Calculated properties

LDA gives the orthorhombic Mo$_2$W(001) surface [#69] (13.3 Å thick layer) a DOS near E$_F$ (about ±0.2 eV) of 0.781 states/eV per atom. PBE predicts that the orthorhombic MoSi$_6$W$_2$(001) surface [#69] (13.7 Å thick layer) has an average distance from each atom to its closest neighbor of 2.555 Å, a distance between the top and bottom atomic planes of the slab of 11.47 Å and a minimum nearest-neighbour distance of 2.509 Å.